Calculated properties

Formula & Space group & Case & Method & Distance from the Sn atom to its nearest neighbour, As (charge +1) [Å] & Displacement of the Sn atom from the lattice site (charge +1) [Å] \\
\hline
zinc-blende AlAs & F-43m & Sn on Al's site & DFT-HSE06 & 2.58 & 0.04 \\